Relaxed structures from a DFT study of atomic H adsorbed on Si-terminated CoSi2(111) precovered with 6.1 H per nm²

They can include metastable forms and reference structures, such as a clean host or a free molecule. Learned potentials proposed many of the starting structures, and made any amorphous part.

A slab (Co48H10Si96), relaxed in rev-vdW-DF2 with the first 72 atoms held:
154
Lattice="13.1029 0 0 -6.5515 11.3475 0 0 0 25" pbc="T T F"
Si 4.368 0 6
Si 10.919 0 6
Si 1.092 1.891 6
Si 7.643 1.891 6
Si -2.184 3.783 6
Si 4.368 3.783 6
Si 1.092 5.674 6
Si 7.643 5.674 6
Si -2.184 7.565 6
Si 4.368 7.565 6
Si -5.46 9.456 6
Si 1.092 9.456 6
Co 2.184 0 6.772
Co 8.735 0 6.772
Co -1.092 1.891 6.772
Co 5.46 1.891 6.772
Co 2.184 3.783 6.772
Co 8.735 3.783 6.772
Co -1.092 5.674 6.772
Co 5.459 5.674 6.772
Co -4.368 7.565 6.772
Co 2.184 7.565 6.772
Co -1.092 9.456 6.772
Co 5.459 9.456 6.772
Si 0 0 7.544
Si 6.551 0 7.544
Si 3.276 1.891 7.544
Si 9.827 1.891 7.544
Si 0 3.783 7.544
Si 6.551 3.783 7.544
Si -3.276 5.674 7.544
Si 3.276 5.674 7.544
Si 0 7.565 7.544
Si 6.551 7.565 7.544
Si -3.276 9.456 7.544
Si 3.276 9.456 7.544
Si 2.184 0 9.088
Si 8.735 0 9.088
Si -1.092 1.891 9.088
Si 5.46 1.891 9.088
Si 2.184 3.783 9.088
Si 8.735 3.783 9.088
Si -1.092 5.674 9.088
Si 5.459 5.674 9.088
Si -4.368 7.565 9.088
Si 2.184 7.565 9.088
Si -1.092 9.456 9.088
Si 5.459 9.456 9.088
Co 0 0 9.861
Co 6.551 0 9.861
Co 3.276 1.891 9.861
Co 9.827 1.891 9.861
Co 0 3.783 9.861
Co 6.551 3.783 9.861
Co -3.276 5.674 9.861
Co 3.276 5.674 9.861
Co 0 7.565 9.861
Co 6.551 7.565 9.861
Co -3.276 9.456 9.861
Co 3.276 9.456 9.861
Si 4.368 0 10.633
Si 10.919 0 10.633
Si 1.092 1.891 10.633
Si 7.643 1.891 10.633
Si -2.184 3.783 10.633
Si 4.368 3.783 10.633
Si 1.092 5.674 10.633
Si 7.643 5.674 10.633
Si -2.184 7.565 10.633
Si 4.368 7.565 10.633
Si -5.46 9.456 10.633
Si 1.092 9.456 10.633
Si 0.001 0.013 12.169
Si 6.554 0.004 12.174
Si 3.272 1.903 12.166
Si 9.828 1.896 12.168
Si -0.001 3.793 12.162
Si 6.548 3.775 12.161
Si -3.276 5.672 12.173
Si 3.28 5.682 12.167
Si 0.013 7.571 12.172
Si 6.559 7.571 12.174
Si -3.272 9.462 12.174
Si 3.292 9.462 12.161
Co 4.365 0.015 12.949
Co 7.641 5.668 12.944
Co -2.173 7.562 12.937
Co 1.107 9.463 12.947
Co 10.925 0.015 12.963
Co 1.092 1.901 12.963
Co 7.65 1.889 12.962
Co 4.362 3.793 12.959
Co 10.916 3.783 12.964
Co 1.103 5.685 12.963
Co 4.377 7.566 12.963
Co -5.459 9.473 12.956
Si 2.189 0.008 13.72
Si 8.743 0.001 13.721
Si -1.089 1.905 13.727
Si 5.46 1.897 13.71
Si 2.18 3.793 13.723
Si 8.731 3.783 13.722
Si -1.086 5.678 13.711
Si 5.467 5.676 13.718
Si -4.361 7.57 13.687
Si 2.195 7.577 13.723
Si -1.09 9.462 13.691
Si 5.466 9.466 13.716
Si 4.373 0.01 15.228
Si 10.931 0.027 15.227
Si 1.103 1.877 15.224
Si 7.654 1.858 15.228
Si 4.346 3.805 15.214
Si 10.883 3.788 15.232
Si 1.108 5.709 15.23
Si 7.652 5.681 15.209
Si -2.173 7.542 15.222
Si 4.392 7.537 15.229
Si -5.46 9.46 15.245
Si 1.07 9.455 15.213
Co 8.735 7.556 16.012
Co -1.102 9.461 16.024
Co 5.462 1.916 16.102
Co 2.189 3.776 16.146
Co 8.731 3.778 16.141
Co -1.075 5.649 16.1
Co 5.464 5.672 16.142
Co 2.183 7.571 16.141
Co 5.435 9.457 16.104
Co -4.368 11.338 16.129
Co 2.182 11.344 16.142
Co -1.085 1.889 16.154
Si 3.29 1.884 16.608
Si 9.827 1.889 16.628
Si 0.005 3.784 16.607
Si 6.554 3.785 16.609
Si -3.279 5.719 16.632
Si 3.275 5.678 16.626
Si -0.042 7.597 16.637
Si 6.599 7.582 16.631
Si 3.27 9.457 16.608
Si -0.038 11.322 16.624
Si 6.556 11.321 16.62
Si -3.265 9.405 16.656
H 5.824 2.541 17.534
H -0.71 5.028 17.535
H 4.707 9.442 17.535
H 2.625 0.618 17.552
H -0.717 2.583 17.561
H 1.424 3.781 17.555
H 7.96 3.771 17.556
H 5.845 5.002 17.556
H 2.574 8.235 17.555
H 2.577 10.68 17.556

A slab (Co48H10Si96), relaxed in rev-vdW-DF2 with the first 72 atoms held:
154
Lattice="13.1029 0 0 -6.5515 11.3475 0 0 0 25" pbc="T T F"
Si 4.368 0 6
Si 10.919 0 6
Si 1.092 1.891 6
Si 7.643 1.891 6
Si -2.184 3.783 6
Si 4.368 3.783 6
Si 1.092 5.674 6
Si 7.643 5.674 6
Si -2.184 7.565 6
Si 4.368 7.565 6
Si -5.46 9.456 6
Si 1.092 9.456 6
Co 2.184 0 6.772
Co 8.735 0 6.772
Co -1.092 1.891 6.772
Co 5.46 1.891 6.772
Co 2.184 3.783 6.772
Co 8.735 3.783 6.772
Co -1.092 5.674 6.772
Co 5.459 5.674 6.772
Co -4.368 7.565 6.772
Co 2.184 7.565 6.772
Co -1.092 9.456 6.772
Co 5.459 9.456 6.772
Si 0 0 7.544
Si 6.551 0 7.544
Si 3.276 1.891 7.544
Si 9.827 1.891 7.544
Si 0 3.783 7.544
Si 6.551 3.783 7.544
Si -3.276 5.674 7.544
Si 3.276 5.674 7.544
Si 0 7.565 7.544
Si 6.551 7.565 7.544
Si -3.276 9.456 7.544
Si 3.276 9.456 7.544
Si 2.184 0 9.088
Si 8.735 0 9.088
Si -1.092 1.891 9.088
Si 5.46 1.891 9.088
Si 2.184 3.783 9.088
Si 8.735 3.783 9.088
Si -1.092 5.674 9.088
Si 5.459 5.674 9.088
Si -4.368 7.565 9.088
Si 2.184 7.565 9.088
Si -1.092 9.456 9.088
Si 5.459 9.456 9.088
Co 0 0 9.861
Co 6.551 0 9.861
Co 3.276 1.891 9.861
Co 9.827 1.891 9.861
Co 0 3.783 9.861
Co 6.551 3.783 9.861
Co -3.276 5.674 9.861
Co 3.276 5.674 9.861
Co 0 7.565 9.861
Co 6.551 7.565 9.861
Co -3.276 9.456 9.861
Co 3.276 9.456 9.861
Si 4.368 0 10.633
Si 10.919 0 10.633
Si 1.092 1.891 10.633
Si 7.643 1.891 10.633
Si -2.184 3.783 10.633
Si 4.368 3.783 10.633
Si 1.092 5.674 10.633
Si 7.643 5.674 10.633
Si -2.184 7.565 10.633
Si 4.368 7.565 10.633
Si -5.46 9.456 10.633
Si 1.092 9.456 10.633
Si 6.553 0.008 12.174
Si 3.277 1.894 12.169
Si 9.845 1.897 12.16
Si 0.006 3.787 12.174
Si 6.566 3.788 12.171
Si -3.269 5.677 12.169
Si 3.273 5.689 12.171
Si -0.005 7.583 12.16
Si 6.551 7.565 12.163
Si -3.279 9.456 12.17
Si 3.274 9.464 12.169
Si -6.55 11.345 12.171
Co 7.66 1.897 12.945
Co 4.377 3.799 12.93
Co 1.089 5.692 12.945
Co 10.925 -0.001 12.964
Co 1.09 1.887 12.953
Co -2.173 3.793 12.966
Co 7.656 5.674 12.961
Co -2.188 7.57 12.963
Co 4.361 7.576 12.961
Co -5.458 9.459 12.963
Co 1.095 9.471 12.966
Co -2.186 11.343 12.953
Si 2.187 0.005 13.721
Si 8.742 0.013 13.721
Si -1.085 1.895 13.72
Si 5.462 1.899 13.683
Si 2.189 3.789 13.683
Si 8.749 3.783 13.722
Si -1.085 5.686 13.721
Si 5.465 5.684 13.705
Si 2.178 7.576 13.723
Si 8.733 7.566 13.721
Si -1.092 9.464 13.72
Si 5.462 9.455 13.722
Si 1.086 1.889 15.236
Si 7.623 1.896 15.211
Si -2.155 3.808 15.234
Si 4.391 3.821 15.204
Si 7.656 5.634 15.227
Si 1.106 5.657 15.211
Si -2.214 7.561 15.227
Si 4.327 7.556 15.228
Si -5.45 9.475 15.225
Si 1.099 9.493 15.234
Si -2.183 11.342 15.236
Si 4.379 11.319 15.227
Co 5.447 1.894 16.009
Co 2.193 3.773 16.008
Co 8.734 0.01 16.142
Co 11.996 1.886 16.121
Co 8.74 3.777 16.14
Co -1.084 5.678 16.142
Co 5.474 5.7 16.096
Co 2.176 7.566 16.14
Co 8.731 7.561 16.138
Co -1.089 9.44 16.12
Co 5.458 9.451 16.138
Co -4.376 11.334 16.136
Si 0.001 0.006 16.62
Si 6.513 0.037 16.629
Si 9.826 1.894 16.614
Si 0.052 3.768 16.628
Si 6.513 3.752 16.628
Si 3.269 5.625 16.628
Si -3.271 5.671 16.621
Si 0.002 7.564 16.614
Si 6.551 7.565 16.608
Si -3.271 9.46 16.62
Si 3.27 9.459 16.621
Si 3.308 1.946 16.659
H 2.57 0.669 17.535
H 11.252 1.899 17.547
H 5.836 6.327 17.534
H -0.705 8.803 17.547
H 9.127 0.671 17.558
H 9.127 3.115 17.558
H -0.707 6.348 17.558
H 1.411 7.569 17.558
H 7.959 7.556 17.553
H 5.839 8.778 17.552

A slab (Co48H10Si96), relaxed in rev-vdW-DF2 with the first 72 atoms held:
154
Lattice="13.1029 0 0 -6.5515 11.3475 0 0 0 25" pbc="T T F"
Si 4.368 0 6
Si 10.919 0 6
Si 1.092 1.891 6
Si 7.643 1.891 6
Si -2.184 3.783 6
Si 4.368 3.783 6
Si 1.092 5.674 6
Si 7.643 5.674 6
Si -2.184 7.565 6
Si 4.368 7.565 6
Si -5.46 9.456 6
Si 1.092 9.456 6
Co 2.184 0 6.772
Co 8.735 0 6.772
Co -1.092 1.891 6.772
Co 5.46 1.891 6.772
Co 2.184 3.783 6.772
Co 8.735 3.783 6.772
Co -1.092 5.674 6.772
Co 5.459 5.674 6.772
Co -4.368 7.565 6.772
Co 2.184 7.565 6.772
Co -1.092 9.456 6.772
Co 5.459 9.456 6.772
Si 0 0 7.544
Si 6.551 0 7.544
Si 3.276 1.891 7.544
Si 9.827 1.891 7.544
Si 0 3.783 7.544
Si 6.551 3.783 7.544
Si -3.276 5.674 7.544
Si 3.276 5.674 7.544
Si 0 7.565 7.544
Si 6.551 7.565 7.544
Si -3.276 9.456 7.544
Si 3.276 9.456 7.544
Si 2.184 0 9.088
Si 8.735 0 9.088
Si -1.092 1.891 9.088
Si 5.46 1.891 9.088
Si 2.184 3.783 9.088
Si 8.735 3.783 9.088
Si -1.092 5.674 9.088
Si 5.459 5.674 9.088
Si -4.368 7.565 9.088
Si 2.184 7.565 9.088
Si -1.092 9.456 9.088
Si 5.459 9.456 9.088
Co 0 0 9.861
Co 6.551 0 9.861
Co 3.276 1.891 9.861
Co 9.827 1.891 9.861
Co 0 3.783 9.861
Co 6.551 3.783 9.861
Co -3.276 5.674 9.861
Co 3.276 5.674 9.861
Co 0 7.565 9.861
Co 6.551 7.565 9.861
Co -3.276 9.456 9.861
Co 3.276 9.456 9.861
Si 4.368 0 10.633
Si 10.919 0 10.633
Si 1.092 1.891 10.633
Si 7.643 1.891 10.633
Si -2.184 3.783 10.633
Si 4.368 3.783 10.633
Si 1.092 5.674 10.633
Si 7.643 5.674 10.633
Si -2.184 7.565 10.633
Si 4.368 7.565 10.633
Si -5.46 9.456 10.633
Si 1.092 9.456 10.633
Si 0.004 0.006 12.172
Si 6.545 0.012 12.177
Si 3.271 1.91 12.165
Si 9.823 1.883 12.167
Si 0.01 3.783 12.175
Si 6.555 3.787 12.178
Si -3.273 5.668 12.178
Si 3.29 5.685 12.177
Si 0.003 7.571 12.177
Si 6.57 7.571 12.165
Si -3.28 9.461 12.174
Si 3.282 9.47 12.174
Co 4.355 0.01 12.935
Co -2.175 3.773 12.933
Co 1.105 5.672 12.941
Co -2.192 7.57 12.94
Co 4.383 7.584 12.934
Co 1.099 9.472 12.94
Co 10.93 0 12.966
Co 1.088 1.895 12.966
Co 7.637 1.897 12.96
Co 4.377 3.797 12.961
Co 7.651 5.671 12.96
Co -5.454 9.471 12.966
Si 2.186 0.013 13.734
Si 8.732 0.011 13.727
Si -1.093 1.892 13.731
Si 5.453 1.9 13.717
Si 2.197 3.79 13.73
Si 8.742 3.777 13.713
Si -1.086 5.678 13.689
Si 5.471 5.688 13.716
Si -4.367 7.563 13.728
Si 2.189 7.574 13.691
Si -1.091 9.462 13.69
Si 5.47 9.46 13.734
Si 1.063 1.9 15.237
Si -2.159 3.794 15.202
Si 1.105 5.663 15.232
Si -2.198 7.562 15.231
Si 4.347 7.58 15.202
Si -5.439 9.478 15.237
Si 1.097 9.472 15.23
Si -2.185 11.322 15.202
Si 4.378 11.32 15.237
Si 7.584 1.915 15.25
Si 4.418 3.823 15.252
Si 7.655 5.611 15.25
Co -1.084 5.676 16.013
Co 2.182 7.571 16.015
Co -1.094 9.451 16.015
Co 8.744 0.029 16.107
Co -1.085 1.893 16.149
Co 5.426 1.866 16.076
Co 2.206 3.763 16.109
Co 8.775 3.766 16.071
Co 5.457 5.718 16.073
Co 8.709 7.558 16.108
Co 5.457 9.462 16.152
Co -4.369 11.343 16.152
Si 0.001 0.003 16.64
Si 3.284 1.884 16.61
Si 9.832 1.903 16.606
Si 0.003 3.837 16.642
Si -3.227 5.683 16.619
Si 3.249 5.712 16.623
Si 6.543 7.565 16.608
Si -3.23 9.432 16.644
Si 3.233 9.434 16.642
Si -0.014 11.306 16.619
Si 0.002 7.567 16.673
Si 6.553 3.785 16.802
H 9.099 0.665 17.538
H 4.729 1.885 17.524
H 2.58 3.136 17.542
H 9.103 3.151 17.52
H 5.825 6.307 17.522
H 7.979 7.546 17.54
H 2.58 0.668 17.561
H 11.234 1.902 17.558
H 5.839 8.778 17.561
H 6.552 3.783 18.308

A slab (Co48H10Si96), relaxed in rev-vdW-DF2 with the first 72 atoms held:
154
Lattice="13.1029 0 0 -6.5515 11.3475 0 0 0 25" pbc="T T F"
Si 4.368 0 6
Si 10.919 0 6
Si 1.092 1.891 6
Si 7.643 1.891 6
Si -2.184 3.783 6
Si 4.368 3.783 6
Si 1.092 5.674 6
Si 7.643 5.674 6
Si -2.184 7.565 6
Si 4.368 7.565 6
Si -5.46 9.456 6
Si 1.092 9.456 6
Co 2.184 0 6.772
Co 8.735 0 6.772
Co -1.092 1.891 6.772
Co 5.46 1.891 6.772
Co 2.184 3.783 6.772
Co 8.735 3.783 6.772
Co -1.092 5.674 6.772
Co 5.459 5.674 6.772
Co -4.368 7.565 6.772
Co 2.184 7.565 6.772
Co -1.092 9.456 6.772
Co 5.459 9.456 6.772
Si 0 0 7.544
Si 6.551 0 7.544
Si 3.276 1.891 7.544
Si 9.827 1.891 7.544
Si 0 3.783 7.544
Si 6.551 3.783 7.544
Si -3.276 5.674 7.544
Si 3.276 5.674 7.544
Si 0 7.565 7.544
Si 6.551 7.565 7.544
Si -3.276 9.456 7.544
Si 3.276 9.456 7.544
Si 2.184 0 9.088
Si 8.735 0 9.088
Si -1.092 1.891 9.088
Si 5.46 1.891 9.088
Si 2.184 3.783 9.088
Si 8.735 3.783 9.088
Si -1.092 5.674 9.088
Si 5.459 5.674 9.088
Si -4.368 7.565 9.088
Si 2.184 7.565 9.088
Si -1.092 9.456 9.088
Si 5.459 9.456 9.088
Co 0 0 9.861
Co 6.551 0 9.861
Co 3.276 1.891 9.861
Co 9.827 1.891 9.861
Co 0 3.783 9.861
Co 6.551 3.783 9.861
Co -3.276 5.674 9.861
Co 3.276 5.674 9.861
Co 0 7.565 9.861
Co 6.551 7.565 9.861
Co -3.276 9.456 9.861
Co 3.276 9.456 9.861
Si 4.368 0 10.633
Si 10.919 0 10.633
Si 1.092 1.891 10.633
Si 7.643 1.891 10.633
Si -2.184 3.783 10.633
Si 4.368 3.783 10.633
Si 1.092 5.674 10.633
Si 7.643 5.674 10.633
Si -2.184 7.565 10.633
Si 4.368 7.565 10.633
Si -5.46 9.456 10.633
Si 1.092 9.456 10.633
Si -0.001 0.008 12.169
Si 6.549 0 12.17
Si 3.277 1.889 12.17
Si 9.829 1.9 12.174
Si 0.018 3.788 12.16
Si 6.554 3.786 12.17
Si -3.261 5.679 12.171
Si 3.282 5.679 12.174
Si 0.008 7.568 12.169
Si 6.549 7.581 12.171
Si -3.276 9.456 12.164
Si 3.272 9.475 12.16
Co -2.166 3.789 12.945
Co 7.653 5.691 12.93
Co 4.365 7.584 12.945
Co 4.37 0.004 12.963
Co 10.923 0.016 12.966
Co 1.099 1.891 12.964
Co 7.642 1.888 12.953
Co 4.366 3.779 12.953
Co 1.104 5.685 12.966
Co -2.17 7.566 12.961
Co -5.466 9.469 12.961
Co 1.088 9.462 12.964
Si 2.187 -0.001 13.722
Si 8.736 0.009 13.72
Si -1.085 1.904 13.721
Si 5.463 1.897 13.721
Si 2.191 3.787 13.72
Si 8.739 3.791 13.683
Si -1.078 5.675 13.723
Si 5.465 5.681 13.683
Si -4.361 7.576 13.705
Si 2.192 7.577 13.721
Si -1.094 9.458 13.722
Si 5.454 9.469 13.723
Si 4.378 0.019 15.225
Si 10.927 0.038 15.233
Si 1.104 1.863 15.227
Si 7.645 1.886 15.235
Si 4.363 3.781 15.235
Si 10.899 3.787 15.211
Si 1.121 5.699 15.234
Si 7.666 5.712 15.205
Si -2.171 7.526 15.227
Si 4.382 7.55 15.211
Si 7.603 9.448 15.227
Si 1.062 9.453 15.227
Co 8.723 3.786 16.009
Co 5.468 5.665 16.009
Co -1.092 1.901 16.143
Co 5.452 1.878 16.137
Co 2.169 3.777 16.121
Co -1.087 5.668 16.14
Co -4.352 7.591 16.097
Co 2.192 7.57 16.143
Co -1.096 9.453 16.139
Co 5.452 9.458 16.14
Co -4.368 11.342 16.139
Co 2.187 11.332 16.121
Si 6.556 0.005 16.621
Si 13.098 0.003 16.622
Si 3.277 1.898 16.621
Si 9.789 1.929 16.629
Si -0.001 3.785 16.613
Si 9.789 5.644 16.628
Si 3.327 5.66 16.629
Si 6.545 7.517 16.628
Si 0.005 7.562 16.622
Si -3.276 9.456 16.608
Si 3.278 9.457 16.613
Si 6.583 3.837 16.66
H 5.844 2.557 17.535
H 1.428 3.791 17.546
H -3.992 8.215 17.534
H 2.569 10.697 17.546
H -0.702 2.561 17.557
H -0.702 5.008 17.557
H 2.569 8.238 17.557
H -1.867 9.449 17.552
H 4.688 9.461 17.557
H -3.987 10.673 17.552
